Simulation summary

r2SCAN+rVV10 run on α-cristobalite SiO2(101) with 4.9 single silanols per nm², band of the Si-O stretch of OH bonded to Si (mixed with the bend of OH bonded to Si; motion of the slab's own bonds; 8 modes per cell) at the reacting site before the step O-H* + HfCl4 → O-HfCl3* + HCl, 1.6 nm² cell (remark: such values missed their lab check in r2SCAN+rVV10) finished: harmonic vibrational frequency of the band's lowest mode = 890 cm-1, ν̃_harm of the band's highest-wavenumber component = 957 cm-1, vibrational wavenumber (harmonic, probing field normal to the surface) = 926 cm-1, harmonic frequency ω as probed by a surface-parallel IR field = 914 cm-1
r2SCAN+rVV10 run on otherwise H-terminated Si(001)-2×1, band of the antisymmetric deformation of GeH3 bonded to Ge (2 modes per cell) at the reacting site after the step Ge2H6(g) → Ge2H5* + H* (at the two atoms of one dimer (bare Si and bare Ge)), in-plane cell area of 2.4 nm² (remark: the product may have lower forms) finished: harmonic vibrational frequency of the band's lowest mode = 877 cm-1, ν̃_harm of the band's highest-wavenumber component = 883 cm-1
r2SCAN+rVV10 run on p(2×2)-O on Ir(111) at a quarter monolayer in fcc hollows, band of the Pt-C stretch of CH3 bonded to Pt (2 modes per cell) at the reacting site after the step Pt(MeCp)Me3 → C9H15Pt* + H* (Pt(MeCp)Me3 dissociates at a C-H bond of the ring's methyl), in-plane cell area of 1.0 nm² (remark: such values missed their lab check in r2SCAN+rVV10; the product may have lower forms) finished: harmonic vibrational frequency of the band's lowest mode = 565 cm-1, ν̃_harm of the band's highest-wavenumber component = 581 cm-1
r2SCAN+rVV10 run on bare AlN(10-10), band of the symmetric C-H stretch of CH3 bonded to N (6 modes per cell) at the reacting site after the step Hf(NMe2)4 → Hf(NMe2)3* + NMe2*, 0.9 nm² cell (remark: the product may have lower forms) finished: harmonic vibrational frequency of the band's lowest mode = 2908 cm-1, ν̃_harm of the band's highest-wavenumber component = 2977 cm-1, vibrational wavenumber (harmonic, probing field normal to the surface) = 2926 cm-1, harmonic frequency ω as probed by a surface-parallel IR field = 2935 cm-1
r2SCAN+rVV10 run on (0001)-oriented α-Al₂O₃ with a hydroxylated surface (15.3 bridging OH sites/nm²), band of the symmetric C-H stretch of CH3 bonded to Si (3 modes per cell) at the reacting site before the step O-SiMe3* + AlMe3 → O-AlMe2* + SiMe4 (earlier: SiMe3(NMe2) binds at O-H and loses NMe2 as HNMe2), in-plane cell area of 1.4 nm² (remark: such values missed their lab check in r2SCAN+rVV10) finished: harmonic vibrational frequency of the band's lowest mode = 2993 cm-1, ν̃_harm of the band's highest-wavenumber component = 3003 cm-1
r2SCAN+rVV10 run on Ge(100)-(2×1) with 0.5 ML OH and 0.5 ML H (one of each on every dimer, OH all on one side of the row), band of the Ge-O stretch of OH bonded to Ge (4 modes per cell) at the reacting site before the step O-H* + HfCl4 → O-HfCl3* + HCl, in-plane cell area of 1.3 nm² finished: harmonic vibrational frequency of the band's lowest mode = 641 cm-1, ν̃_harm of the band's highest-wavenumber component = 660 cm-1
r2SCAN+rVV10 run on clean (111) surface of aluminum, band of the antisymmetric deformation of CH3 bonded to N (4 modes per cell) at the reacting site before the step SiMe3* → SiMe2* + Me* (earlier: SiMe3(NMe2) dissociates at its bond to NMe2), in-plane cell area of 1.1 nm² (remark: such values missed their lab check in r2SCAN+rVV10) finished: harmonic vibrational frequency of the band's lowest mode = 1450 cm-1, ν̃_harm of the band's highest-wavenumber component = 1488 cm-1
r2SCAN+rVV10 run on a-InGaZnO₄ with 6.9 surface OH sites per nm², band of the umbrella of CH3 bonded to C (mixed with the bend of CH bonded to two C and O; 2 modes per cell) at the reacting site after the step O-AlMe(OiPr)* + H2O → O-Al(OH)(OiPr)* + CH4 (earlier: AlMe2(OiPr) monomer binds at O-H and loses Me as CH4), in-plane cell area of 1.2 nm² (remark: such values missed their lab check in r2SCAN+rVV10; one small patch, and a learned potential made the glass; the product may have lower forms) finished: harmonic vibrational frequency of the band's lowest mode = 1386 cm-1, ν̃_harm of the band's highest-wavenumber component = 1401 cm-1
r2SCAN+rVV10 run on Si0.5Ge0.5(100), with OH on each dimer's Si and H on its Ge, on alternate sides of the row, band of the umbrella of CH3 bonded to Si (3 modes per cell) at the reacting site after the step O-H* + SiMe3(NMe2) → O-SiMe3* + HNMe2, 1.2 nm² cell (remark: one random arrangement of the alloy; the product may have lower forms) finished: harmonic vibrational frequency of the band's lowest mode = 1256 cm-1, ν̃_harm of the band's highest-wavenumber component = 1274 cm-1, vibrational wavenumber (harmonic, probing field normal to the surface) = 1271 cm-1, harmonic frequency ω as probed by a surface-parallel IR field = 1258 cm-1
r2SCAN+rVV10 run on β-Si₃N₄(10-10) with 4.5 NH₂/nm² and 4.5 NH/nm², band of the wag of NH2 bonded to Si (mixed with the motion of the slab's own bonds; 6 modes per cell), in-plane cell area of 1.3 nm² (remark: such values missed their lab check in r2SCAN+rVV10; less sure, as it couples to atoms that were held) finished: harmonic vibrational frequency of the band's lowest mode = 704 cm-1, ν̃_harm of the band's highest-wavenumber component = 732 cm-1
r2SCAN+rVV10 run on bare Ru(0001), band of the C-H stretch of CH3 bonded to N (the 3rd highest in wavenumber of 4 such; 3 modes per cell) at the reacting site after the step Ti(NMe2)4 → Ti(NMe2)3* + NMe2*, 1.0 nm² cell (remark: such values missed their lab check in r2SCAN+rVV10; the product may have lower forms) finished: harmonic vibrational frequency of the band's lowest mode = 2842 cm-1, ν̃_harm of the band's highest-wavenumber component = 2875 cm-1
r2SCAN+rVV10 run on clean (110) surface of molybdenum, band of the skeletal bend at CH bonded to two C and two Mo (the lower in wavenumber of 2 such; 2 modes per cell) at the reacting site before the step C5H5* → C5H4* + H* (earlier: Cp is adsorbed alone), in-plane cell area of 1.1 nm² (remark: such values missed their lab check in r2SCAN+rVV10) finished: harmonic vibrational frequency of the band's lowest mode = 560 cm-1, ν̃_harm of the band's highest-wavenumber component = 569 cm-1